DFT-r2SCAN gives Al6Fe6Ti (Immm) a logarithmic derivative of the magnetic moment with respect to volume of 1.35 and a bulk modulus of 135 GPa.